First-principles data

cubic InSb (space group F-43m), Te substituting for Sb at an intrinsic stacking fault (ISF) on (111), charge +1
functional: PBEsol on rescaled r²SCAN geometries (VASP)
remark: not checked against measurements; uncertain by about 0.005 eV from the potential step across the fault
dopant segregation energy at the site closest to the fault plane, taken from the side of the polar fault with the lower dopant energy, negative values meaning segregation is favored: -0.023 eV

cubic GaAs (space group F-43m), Be substituting for Ga at the (110) antiphase boundary, after sliding sideways from the ideal structure, charge -1
functional: r²SCAN (VASP)
remark: not checked against measurements
segregation energy at the site closest to the fault plane (negative = bound): 0.281 eV
minimum segregation energy among sites near the fault, negative if attractive: -0.004 eV

cubic Al (space group Fm-3m), Sn substituting for Al at the (111) coherent twin boundary
functional: r²SCAN (VASP)
remark: not checked against measurements
segregation energy at the site closest to the fault plane (negative = bound): -0.082 eV

hexagonal SiC (space group P6<sub>3</sub>mc), one B atom replacing one C atom at the (4,2)-type single Shockley SF on (0001), 6H polytype, Zhdanov numbers counted towards the Si face, charge -1
functional: PBEsol on r²SCAN geometries
remark: not checked against measurements
dopant segregation energy at the site closest to the fault plane, taken from the side of the polar fault with the lower dopant energy, negative values meaning segregation is favored: -0.039 eV

one Si atom filling a single Al vacancy in the top atomic layer of the Al-terminated (100) facet of NiAl
functional: r²SCAN+rVV10 on rescaled rev-vdW-DF2 geometries
remark: the same calculation in rev-vdW-DF2 missed its lab check on pure metals
segregation energy E<sub>seg</sub> with respect to the same type of site at a depth of 5.7 Å (negative if this site is favoured): -0.01 eV

cubic Pt (space group Fm-3m), Zr substituting for Pt at the (111) coherent twin boundary
functional: r²SCAN
remark: not checked against measurements
segregation energy at the site closest to the fault plane (negative = bound): -0.047 eV
minimum segregation energy among sites near the fault, negative if attractive: -0.108 eV

hexagonal Ti (space group P6<sub>3</sub>/mmc), B on an interstitial site at the deformation-type I2 stacking fault on (0001)
functional: PBEsol on r²SCAN geometries
remark: not checked against measurements; the reference site may not be converged
defect–fault interaction energy at the energetically preferred fault site, negative if attractive: -0.426 eV

Rh (space group Fm-3m), Co on Rh's site at the intrinsic stacking fault on (111)
functional: RPBE on r²SCAN geometries
remark: not checked against measurements
segregation energy at the site closest to the fault plane (negative = bound): -0.098 eV

cubic GaSb (space group F-43m), Zn substituting for Ga at an intrinsic stacking fault (ISF) on (111), charge -1
functional: HSE06 on r²SCAN geometries
remark: not checked against measurements
dopant segregation energy at the site closest to the fault plane, taken from the side of the polar fault with the lower dopant energy, negative values meaning segregation is favored: 0.021 eV
minimum segregation energy over sites near the planar fault, for the side of the polar fault on which the defect has the lower energy, negative if bound to the fault: 0.012 eV

one W atom filling a single Co vacancy 0.1 Å beneath the Co/Si-terminated (100) facet of CoSi
functional: BEEF-vdW on rescaled rev-vdW-DF2 geometries
remark: the same calculation in rev-vdW-DF2 missed its lab check on pure metals
segregation energy E<sub>seg</sub> with respect to the same type of site at a depth of 4.3 Å (negative if this site is favoured): -0.30 eV

hexagonal AlN (space group P6<sub>3</sub>mc), Zn replacing Al at the I<sub>1</sub> fault, (0001) plane,, charge -1
functional: HSE06 on r²SCAN geometries
remark: not checked against measurements
dopant segregation energy at the site closest to the fault plane, taken from the side of the polar fault with the lower dopant energy, negative values meaning segregation is favored: 0.176 eV
minimum segregation energy over sites near the planar fault, for the side of the polar fault on which the defect has the lower energy, negative if bound to the fault: -0.018 eV

cubic Cu (space group Fm-3m), F interstitial at the (111) coherent twin boundary
functional: RPBE on r²SCAN geometries
remark: not checked against measurements
defect–fault interaction energy at the energetically preferred fault site, negative if attractive: -0.096 eV

cubic Ir (space group Fm-3m), N in an interstitial site at the intrinsic (111) stacking fault
functional: PBEsol on r²SCAN geometries
remark: not checked against measurements
defect–fault interaction energy at the energetically preferred fault site, negative if attractive: -0.065 eV

I substituting for one Nb atom at a depth of 1.2 Å in Si-terminated NbSi<sub>2</sub>(10-12), I relaxes off the site
functional: RPBE on rescaled rev-vdW-DF2 geometries
remark: the same calculation in rev-vdW-DF2 missed its lab check on pure metals; a host atom moved far off its site; reference state: a host atom moved far off its site
segregation energy E<sub>seg</sub> with respect to the same type of site at a depth of 4.1 Å (negative if this site is favoured): -4.91 eV

Ru (space group P63/mmc), V on Ru's site at the top of the slip by 1/3[1-100] on (0001)
functional: RPBE on r²SCAN geometries
remark: not checked against measurements; the reference site may not be converged
segregation energy at the site closest to the fault plane (negative = bound): -0.106 eV

As-substituted IrSi(011) (Si-terminated, one Si → As, site depth 1.5 Å), axes b < a < c
functional: rev-vdW-DF2
remark: this method missed its lab check on pure metals; reference state: a whole plane shifted sideways, so it may depend on the slab's size
segregation energy E<sub>seg</sub> with respect to the same type of site at a depth of 4.5 Å (negative if this site is favoured): -0.01 eV

cubic ScAl<sub>3</sub> (space group Pm-3m), Nb_Al at the (111) SISF, with a shift of 1/3[-1-12]
functional: r²SCAN
remark: not checked against measurements
segregation energy at the site closest to the fault plane (negative = bound): -0.181 eV
minimum segregation energy among sites near the fault, negative if attractive: -0.186 eV
change in fault energy per 1% of sites, estimated for a dilute random solid solution: -16.0 mJ/m²

cubic GaN (space group F-43m), Sc substituting for Ga at an intrinsic stacking fault (ISF) on (111), charge 0
functional: PBEsol on r²SCAN geometries
remark: not checked against measurements
segregation energy at the site closest to the fault plane (negative = bound): -0.089 eV

cubic CdTe (space group F-43m), H interstitial at the (111) coherent twin boundary, a rotation twin, charge +1
functional: HSE06 on r²SCAN geometries
remark: not checked against measurements
minimum segregation energy over sites in the planar fault, for the side of the polar fault on which the defect has the lower energy, negative if bound to the fault: -0.006 eV
minimum segregation energy over sites near the planar fault, for the side of the polar fault on which the defect has the lower energy, negative if bound to the fault: -0.022 eV

ZnO (space group P63mc), Ag on Zn's site at the prismatic stacking fault on (11-20), with a shift of 1/2[1-101], charge -1
functional: r²SCAN
remark: not checked against measurements
segregation energy at the site closest to the fault plane (negative = bound): -0.366 eV

cubic AlRu (space group Pm-3m), Ga substituting for Al at the unstable stacking fault for [001] slip on the (110) plane
functional: r²SCAN
remark: not checked against measurements; this method probably overstates the magnetism; the straight path's top, though a path that relaxes sideways is lower
segregation energy at the site closest to the fault plane (negative = bound): -0.134 eV

one Al atom filling a single Sc vacancy in the top atomic layer of the Sc-terminated (010) facet of ScSi, axes c < a < b
functional: r²SCAN+rVV10 on rescaled rev-vdW-DF2 geometries
remark: the same calculation in rev-vdW-DF2 missed its lab check on pure metals; reference state: run without spin, though it may be magnetic
segregation energy E<sub>seg</sub> with respect to the same type of site at a depth of 4.8 Å (negative if this site is favoured): -0.55 eV

cubic InAs (space group F-43m), Be substituting for In at the (110) antiphase boundary, after sliding sideways from the ideal structure, charge -1
functional: PBEsol on r²SCAN geometries
remark: not checked against measurements; the reference site may not be converged
segregation energy at the site closest to the fault plane (negative = bound): 0.099 eV
minimum segregation energy among sites near the fault, negative if attractive: 0.038 eV

cubic ZnSe (space group F-43m), Cu in an interstitial site at the intrinsic (111) stacking fault, charge +1
functional: HSE06 on r²SCAN geometries
remark: not checked against measurements
minimum segregation energy over sites in the planar fault, for the side of the polar fault on which the defect has the lower energy, negative if bound to the fault: 0.112 eV
minimum segregation energy over sites near the planar fault, for the side of the polar fault on which the defect has the lower energy, negative if bound to the fault: -0.005 eV